Simulation summary

PBEsol on r2SCAN+rVV10 geometries run on Ba-substituted perovskite SrTiO₃ (3 Ba on Sr sites per 4 formula units), lowest arrangement found, (001) film at +3% biaxial strain, space group Pmm2, pseudocubic axes a ≤ b (remark: not checked against measurements; for one orientation of the dopants) finished: average BEC of Ba along a = 2.83 e, average Born effective charge of Ba along the b axis = 2.83 e, average dynamical effective charge of barium in the c direction = 2.70 e, average BEC of Sr along a = 2.65 e, average Born effective charge of Sr along the b axis = 2.65 e, average dynamical effective charge of strontium in the c direction = 2.56 e